DFT results

Experiment gives CuInSe2 (I-42d) a band gap of 1.05 eV (chalcopyrite). With hybrid DFT (HSE06), we obtain for alpha-CuInSe$_2$ a calculated E$_{gap}$ of 0.8 eV.

Calculations on Mg$_2$AlB$_2$ [P-6m2, no. 187] with DFT (r2SCAN) yield a net magnetic moment μ of 0.0 μB per atom.